{"compound": "nitrogen atom adsorbed on the (10-11) surface of ruthenium", "system": "3 N* per cell, areal density 4.5 nm⁻², weakest-binding N at its minimum-energy site, other N* staying adsorbed", "method": "rev-vdW-DF2", "lowest of the three vibrational frequencies of N (host atoms fixed) [cm⁻¹]": 412, "middle of three vibrational eigenfrequencies with only the N atom free to move [cm⁻¹]": 421, "wavenumber ν̃ of the highest of three localised nitrogen vibrations in a static lattice [cm⁻¹]": 573}
{"compound": "an extra N atom in amorphous Ru70Ta30", "system": "in one cell, at the highest saddle of the easiest endless path, with nearby atoms Ru 1.97, Ru 2.00, Ru 2.01, Ru 2.09, Ta 2.13, Ta 2.59 Å away", "method": "r²SCAN", "remark": "a learned potential made the glass; no mode is imaginary here, as the unstable one also moves the host", "lowest of the three N vibrational frequencies with host atoms fixed [cm⁻¹]": 211, "rigid-host ν_vib(N) for the middle of the three modes [cm⁻¹]": 494, "wavenumber of the highest of three localised nitrogen modes in a rigid host [cm⁻¹]": 636}
{"compound": "one additional N atom incorporated in an amorphous W4N matrix", "system": "single supercell, most stable site, W neighbour distances 2.03, 2.06, 2.13, 2.14, 2.16 Å", "method": "r²SCAN", "remark": "a learned potential made the glass", "lowest of the three N vibrational frequencies with host atoms fixed [cm⁻¹]": 493, "rigid-host ν_vib(N) for the middle of the three modes [cm⁻¹]": 527, "wavenumber of the highest of three localised nitrogen modes in a rigid host [cm⁻¹]": 719}